Computed values

BiInS3 in #11, tin atom occupying an indium lattice site (Sn(In)) | HSE06 | transition level above valence band (+1/-1) 1.50 eV | transition level below conduction band (+1/-1) 0.47 eV
Zr5Ni4Al(1 1 0) in #83, top layer Zr, then Ni | r2SCAN | work function 3.45 eV
Sr4V3O10(1 0 3) in #139, top layer Sr, then O and VO | r2SCAN | work function 2.63 eV
La3P2Te(0001) in #164, top layer half a layer of Te, then La | r2SCAN+rVV10 | outer atoms move out from slab middle (Te) -0.12 Å